Compound	Symmetry	System	experiment	Functional	Remark	Result
tantalum molybdenum nitride (TaMoN2)	P-3m1	(10-10) surface plane, 7.4 Å film	-	DFT (PBE)	-	work function Φ 4.41 eV
zinc-blende AlP	F-43m	neutral Li in an interstitial position, 54-atom cell, P-rich	-	PET-OMat-S (machine-learned potential)	-	energy of formation -0.44 eV
molybdenum telluride (MoTe2)	-	As on the Te site in a sheet, 12.5% As	-	r2SCAN+rVV10	doubtful	ionization potential 5.09 eV
In-Bi compound InBi	P4/nmm	-	-	DFT (PBE)	doubtful	N(E) within ~0.2 eV of E_F 0.292 states/eV per atom
alpha-quartz SiO2	-	(0001) surface plane, 16.3 Å film	SiO2 (amorphous): electron affinity 0.9 eV (300 K, approximate)	PBE+D3(BJ)	-	electron affinity (EA) 4.10 eV
Ni2In3	P-3m1	(0001) surface, 10.6 Å film	-	DFT (PBE)	doubtful: it includes the strain energy of another functional's geometry	E_surf 1.09 J/m²
Zn2As3I	C2/c	(001) surface, 15.4 Å film	-	DFT (PBE)	-	mean distance to the closest neighbouring atom 2.519 Å; distance between the top and bottom atomic planes of the slab 15.00 Å; smallest interatomic separation 2.420 Å
barium copper gallium phosphide (BaCuGaP2)	I-4m2	Ge on the Ga site, 1 in 5	-	MACE-MPA-0 (machine-learned potential)	-	substitution energy 1.00 eV
hafnium tantalum boride (HfTaB2)	P4/mmm	(110) surface plane, 4.7 Å film	-	DFT (LDA)	-	work function Φ 4.93 eV
titanium molybdenum nitride (TiMo3N4)	P-6m2	neutral Mo vacancy (site 1 of 2), under +1.5% of biaxial strain in the (0001) plane, 32-atom cell	-	DFT (PBE)	-	average outward breathing displacement of the defect's nearest neighbours 0.049 Å; displacement d_max of the most displaced host atom 0.176 Å
C3 Ge1 Si3 Sn1	P3m1	neutral Sn antisite on the Ge site, 32-atom cell, from the pure elements	-	PBE+D3(BJ)	doubtful: it includes the strain energy of another functional's geometry	energy of formation 1.53 eV
yttrium gallium aluminum nitride (YGaAlN3)	Cm	-	-	DFT (LDA)	-	cell length a 5.771 Å; unit cell dimension b 10.10 Å; unit-cell edge length c 5.125 Å
TiO2-B	-	-	band gap 3.0 eV (TiO2 (B), n-type)	hybrid DFT (HSE06)	-	calculated bandgap energy 4.27 eV
Cu2Sb-type MnAlGe	P4/nmm	(100) surface, 3.8 Å film	-	DFT (r2SCAN)	doubtful	work function Φ 4.37 eV
Bi4 S1 Se3 Te2	C2/m	-	-	PBE+D4	-	lowest Γ-point phonon frequency excluding acoustic modes (imaginary reported as negative) 43.10 cm^-1
H1 La1 S1	P4/nmm	(100) surface plane, 4.1 Å film	-	revPBE+D3(BJ)	-	electron affinity (EA) 2.66 eV
cadmium tin oxide (Cd2SnO4)	-	(010) film, about 10 Å thick, with Ge for the outermost Cd	-	HSE06@PBE	-	calculated smallest direct gap 3.104 eV
hafnium tantalum niobium carbide (HfTa2NbC4)	C2/m	neutral C vacancy (next to 1 Hf, 2 Nb and 3 Ta), 32-atom cell, from the pure elements	-	DFT (PBEsol)	-	energy of formation 0.53 eV
VFeSb	F-43m	(110) surface, 8.1 Å film	-	DFT (PBEsol)	doubtful	E_surf 2.12 J/m²
NbW3S8	Pmm2	Br substituting for S (site 3 of 4), 1 in 16	-	DFT (LDA)	doubtful	N(E) within ~0.4 eV of E_F 0.142 states/eV per atom
Hf1 S1 Se3 Zr1	C2/m	-	-	r2SCAN+D3(BJ)	doubtful	average electron effective mass 0.50 m_0
stannite-type Cu2HgSnSe4	-	neutral Sn antisite on the Se site, 32-atom cell, from the pure elements	-	DFT (PBE)	-	energy of formation 1.33 eV
EuMg2Bi2	P-3m1	(0001) surface, 7.6 Å film	-	r2SCAN+D4	-	magnetic moment per atom 1.40 Bohr magnetons per atom
magnesium zinc oxide (MgZnO2)	R3m	neutral O self-interstitial, 28-atom cell, from the pure elements	-	DFT (PBE)	doubtful: it includes the strain energy of another functional's geometry	energy of formation 1.78 eV